Calculated properties

At the DLPNO-CCSD(T)/CBS//B3LYP-D4 plus ωB97M-V/SMD solvation level, the aqueous oxidation of the Si-H bond of Si(SiH3)(NH2)(OH)-H (a cluster model of silicon with nitrogen) by H2O2 (microsolvated by 3 additional H2O, c(etchant) = 1 mol/L, oxidation in multiple steps) (remark: this method missed its lab check; the change with temperature is unreliable; probably overstates the barrier, as another protonated group would leave first) shows a decadic logarithm of the Eyring–Polanyi rate per bond in s⁻¹ at 80 °C with etchant at 1 mol dm⁻³ of -0.3.
At the r2SCAN-D4/SMD//B3LYP-D4 level, aqueous-phase oxidation of the Ge-H bond in the Ge(GeH3)(OH)2-H cluster model of Ge by the HO2⁻ anion (microsolvated by 3 additional H2O, c(etchant) = 1 mol/L, oxidation in multiple steps) (remark: this method missed its lab check; the change with temperature is unreliable; ωB97M-V's barriers for Ge and SiGe are far above those from measured etch rates) shows a decadic logarithm of the Eyring–Polanyi rate per bond in s⁻¹ at 80 °C with etchant at 1 mol dm⁻³ of 2.7.
At the r2SCAN-D4/SMD//B3LYP-D4 level, the aqueous cleavage of the Si-O bond of Si(OH)2F-OSiH3 (a cluster model of SiO2) by acetic acid (3 further explicit waters, etchant at 1 mol/L, associative path) (remark: this method missed its lab check; the change with temperature is unreliable) shows a decadic logarithm of the Eyring–Polanyi rate per bond in s⁻¹ at 80 °C with etchant at 1 mol dm⁻³ of 0.4.
At the r2SCAN-D4/SMD//B3LYP-D4 level, aqueous-phase scission of the silicon–oxygen bond in Si(OSiH3)F2-OSiH3 (a molecular model for SiO2) by the HF2⁻ ion (with 3 extra explicit water molecules and 1 M etchant, via an associative route) (remark: this method missed its lab check; the change with temperature is unreliable) shows a decadic logarithm of the Eyring–Polanyi rate per bond in s⁻¹ at 80 °C with etchant at 1 mol dm⁻³ of 7.9.
At the LC-ωPBE-D3(BJ)/SMD//B3LYP-D4 level, the aqueous-phase Si-Si bond-breaking reaction of HF with Si(GeH3)(SiH3)(OH)-SiH3 (a model compound for SiGe) (with 3 extra explicit water molecules and 1 M etchant, via an associative route) (remark: this method missed its lab check; the change with temperature is unreliable) shows a decadic logarithm of the Eyring–Polanyi rate per bond in s⁻¹ at 80 °C with etchant at 1 mol dm⁻³ of -4.5.
According to PBE0-D3(BJ)/SMD//B3LYP-D4, the aqueous cleavage of the Hf-O bond of Hf(OH)3-OHf(OH)3 (a cluster model of HfO2) by OH⁻ (2 further explicit waters, etchant at 1 mol/L, hydrolysis) (remark: this method missed its lab check; the change with temperature is unreliable; the metal has fewer neighbors than in many solids, so may react far more easily than its film; the metal may hold too few waters; ωB97M-V's barriers on metals are below measured ones; forms with a further bridge, which can be much lower, were left out) has a decadic logarithm of the Eyring–Polanyi rate per bond in s⁻¹ at 80 °C with etchant at 1 mol dm⁻³ of 5.2.
According to PBE0-D3(BJ)/SMD//B3LYP-D4, the aqueous oxidation of the Si-H bond of Si(SiH3)3-H (a cluster model of silicon) by peracetic acid with HF (one-step oxidation by 1 molar preassociated etchant with 3 added explicit waters) (remark: this method missed its lab check; the change with temperature is unreliable; B3LYP-D4 and ωB97M-V disagree, so the saddle may be misplaced) has a log10 of the Eyring rate constant per bond (s⁻¹) at 80 °C and 1 M preassociated etchant of -4.4.
At the LC-ωPBE-D3(BJ)/SMD//B3LYP-D4 level, the aqueous cleavage of the Ge-H bond of GeH2(SiH3)-H (a cluster model of SiGe) by HF (3 further explicit waters, etchant at 1 mol/L, direct path with no adduct) (remark: this method missed its lab check; the change with temperature is unreliable; ωB97M-V's barriers for Ge and SiGe are far above those from measured etch rates) shows a decadic logarithm of the Eyring–Polanyi rate per bond in s⁻¹ at 80 °C with etchant at 1 mol dm⁻³ of -10.5.
At the ωB97M-V/C-PCM//B3LYP-D4 level, aqueous-phase Si–O bond scission by HF + H3O⁺ in the SiO2 model cluster Si(OH)3-OSi(OH)3 (3 additional explicit water molecules, 1 M preassociated etchant, associative pathway) (remark: this method missed its lab check; the change with temperature is unreliable) shows a log10 of the Eyring rate constant per bond (s⁻¹) at 80 °C and 1 M preassociated etchant of 2.9.
At the r2SCAN-D4/SMD//B3LYP-D4 level, aqueous-phase rupture of the Ge–N linkage in Ge(OH)3-NHGe(OH)3, a molecular model of surface-oxidised germanium nitride, by H2O2 whose O–O bond stays unbroken (with 3 extra explicit water molecules and 1 M etchant, via an associative route) (remark: this method missed its lab check; the change with temperature is unreliable) shows a decadic logarithm of the Eyring–Polanyi rate per bond in s⁻¹ at 80 °C with etchant at 1 mol dm⁻³ of 6.0.
According to LC-ωPBE-D3(BJ)/SMD//B3LYP-D4, water-induced phosphorus–oxygen bond rupture in a cluster model of P2O5–SiO2 glass, PO(OH)2-OSi(OH)3, in aqueous media (pure water, 3 explicit water molecules added, via the associative pathway) (remark: this method missed its lab check; the change with temperature is unreliable) has a log10 of the per-bond transition state theory rate in s⁻¹ at 80 °C in pure H2O of -7.3 and a log10 of the per-bond transition state theory rate in s⁻¹ at 160 °C in pure H2O of -3.7.
At the PBE0-D3(BJ)/SMD//B3LYP-D4 level, Si–C bond cleavage by aqueous OH⁻ in the low-k organosilicate cluster model SiF3-CH3 (with 4 extra explicit water molecules and 1 M etchant, via an associative route) (remark: this method missed its lab check; the change with temperature is unreliable) shows a decadic logarithm of the Eyring–Polanyi rate per bond in s⁻¹ at 80 °C with etchant at 1 mol dm⁻³ of -7.1.
At the PBE0-D3(BJ)/SMD//B3LYP-D4 level, the aqueous cleavage of the Si-H bond of Si(NH2)3-H (a cluster model of hydrogen-rich nitride or polysilazane) by OH⁻ (with 3 extra explicit water molecules and 1 M etchant, via an associative route) (remark: this method missed its lab check; the change with temperature is unreliable) shows a decadic logarithm of the Eyring–Polanyi rate per bond in s⁻¹ at 80 °C with etchant at 1 mol dm⁻³ of 1.9.
According to ωB97M-V/C-PCM//B3LYP-D4, the aqueous cleavage of the Si-N bond of Si(CH3)(NH2)2-NHSiH3 (a cluster model of SiCN) by HF with H3O⁺ (3 further explicit waters, etchant at 1 mol/L, its parts already together, associative path) (remark: this method missed its lab check; the change with temperature is unreliable; probably overstates the barrier, as another protonated group would leave first; another path, with a much lower barrier, may be taken instead; ωB97M-V's Si-N barriers are far below those from measured etch rates) has a log10 of the Eyring rate constant per bond (s⁻¹) at 80 °C and 1 M preassociated etchant of 4.4.
At the ωB97M-V/C-PCM//B3LYP-D4 level, the aqueous cleavage of the Si-O bond of Si(OSiH3)2(CH3)-OSiH3 (a cluster model of a low-k organosilicate) by water (helped by H2PO4⁻) (with 3 extra explicit water molecules and 1 M etchant, via an associative route) (remark: this method missed its lab check; the change with temperature is unreliable) shows a decadic logarithm of the Eyring–Polanyi rate per bond in s⁻¹ at 80 °C with etchant at 1 mol dm⁻³ of -0.9 and a decadic logarithm of the Eyring–Polanyi rate per bond in s⁻¹ at 160 °C with etchant at 1 mol dm⁻³ of -0.2.
According to PBE0-D3(BJ)/SMD//B3LYP-D4, the aqueous cleavage of the Ge-Si bond of GeH(SiH3)2-SiH3 (a cluster model of SiGe) by HF (3 further explicit waters, etchant at 1 mol/L, direct path with no adduct) (remark: this method missed its lab check; the change with temperature is unreliable; ωB97M-V's barriers for Ge and SiGe are far above those from measured etch rates) has a decadic logarithm of the Eyring–Polanyi rate per bond in s⁻¹ at 80 °C with etchant at 1 mol dm⁻³ of -16.0.
According to r2SCAN-D4/SMD//B3LYP-D4, hydrolysis of the B-O bond in B(OH)2-OSi(OH)3 (a borosilicate glass cluster model) by water in aqueous solution (pure water, 3 explicit water molecules added, via the associative pathway) (remark: this method missed its lab check; the change with temperature is unreliable) has a log10 of the per-bond transition state theory rate in s⁻¹ at 80 °C in pure H2O of 5.2 and a log10 of the per-bond transition state theory rate in s⁻¹ at 160 °C in pure H2O of 4.8.
At the PBE0-D3(BJ)/SMD//B3LYP-D4 level, aq. HO2⁻ oxidation of Si(SiH3)2F-SiH3 (Si-Si bond, Si cluster model) (microsolvated by 3 additional H2O, c(etchant) = 1 mol/L, oxidation in multiple steps) (remark: this method missed its lab check; the change with temperature is unreliable; rough, as its top isn't a saddle) shows a decadic logarithm of the Eyring–Polanyi rate per bond in s⁻¹ at 80 °C with etchant at 1 mol dm⁻³ of 7.0.
According to ωB97M-V/C-PCM//B3LYP-D4, the aqueous oxidation of the Si-Si bond of SiHF-Si on an edge of a ten-atom cage cut from silicon and capped with H, as on a (100) face (a cluster model of silicon) by peracetic acid (3 further explicit waters, etchant at 1 mol/L, multistep oxidation) (remark: this method missed its lab check; the change with temperature is unreliable; a structure keeps a stray imaginary mode) has a decadic logarithm of the Eyring–Polanyi rate per bond in s⁻¹ at 80 °C with etchant at 1 mol dm⁻³ of -1.6.
At the r2SCAN-D4/SMD//B3LYP-D4 level, Si-Si bond cleavage in SiH2F-SiH3 (a cluster model of silicon) by OH⁻ in aqueous solution (with 3 extra explicit water molecules and 1 M etchant, via an associative route) (remark: this method missed its lab check; the change with temperature is unreliable; rough, as its top isn't a saddle) shows a decadic logarithm of the Eyring–Polanyi rate per bond in s⁻¹ at 80 °C with etchant at 1 mol dm⁻³ of 6.3.
According to r2SCAN-D4/SMD//B3LYP-D4, H3PO4-mediated Si–O bond hydrolysis in Si(OSiH3)F2–OSiH3 (SiO2 cluster model) in water (with 3 extra explicit water molecules and 1 M etchant, via an associative route) (remark: this method missed its lab check; the change with temperature is unreliable) has a decadic logarithm of the Eyring–Polanyi rate per bond in s⁻¹ at 80 °C with etchant at 1 mol dm⁻³ of 3.6 and a decadic logarithm of the Eyring–Polanyi rate per bond in s⁻¹ at 160 °C with etchant at 1 mol dm⁻³ of 3.2.
According to PBE0-D3(BJ)/SMD//B3LYP-D4, the aqueous cleavage of the Si-Si bond of SiF-Si under the dimer of a nine-atom cage cut from Si(100) and capped with H (a cluster model of silicon) by F⁻ (with 3 extra explicit water molecules and 1 M etchant, via an associative route) (remark: this method missed its lab check; the change with temperature is unreliable; rough, as its top isn't a saddle) has a decadic logarithm of the Eyring–Polanyi rate per bond in s⁻¹ at 80 °C with etchant at 1 mol dm⁻³ of -0.3.
At the r2SCAN-D4/SMD//B3LYP-D4 level, In–Sb bond scission in In(OH)2(H2O)-SbH2, a molecular model of InSb, via acidic hydrolysis with H3O⁺ in water (hydrolysis reaction, 3 additional explicit waters, etchant concentration 1 mol/L) (remark: this method missed its lab check; the change with temperature is unreliable; the metal has fewer neighbors than in many solids, so may react far more easily than its film; the metal may hold too few waters; ωB97M-V's barriers on metals are below measured ones) shows a decadic logarithm of the Eyring–Polanyi rate per bond in s⁻¹ at 80 °C with etchant at 1 mol dm⁻³ of -4.3 and a decadic logarithm of the Eyring–Polanyi rate per bond in s⁻¹ at 160 °C with etchant at 1 mol dm⁻³ of -1.0.
At the r2SCAN-D4/SMD//B3LYP-D4 level, the reaction of water with Si(CH2SiH3)F2–CH2SiH3 (model compound for SiC or SiCO) that cleaves the Si–C linkage in aqueous solution (neat H₂O, direct path not via an adduct, 3 added explicit H₂O) (remark: this method missed its lab check; the change with temperature is unreliable) shows a log10 of the per-bond transition state theory rate in s⁻¹ at 80 °C in pure H2O of -11.1 and a log10 of the per-bond transition state theory rate in s⁻¹ at 160 °C in pure H2O of -8.3.